| Formula | Space group | Case | Functional | Result | experiment |
|---|---|---|---|---|---|
| Co | Fm-3m | spins ferromagnetic | DFT (r2SCAN) | magnetic moment 1.8 μB per atom | Co (fcc, Fm-3m): saturation moment per atom 1.74 μB (saturation magnetization) |
| N3Nb2Ti | C2/c | - | DFT-PBE | formation energy -1.2 eV per atom | - |